Computed values

Pd5 Sn2 (Ibam); r2SCAN; ΔE_f: -0.5 eV per atom
Bi1 Ni1 Se1 (P2_13); r2SCAN+rVV10; ΔE_f: -0.3 eV per atom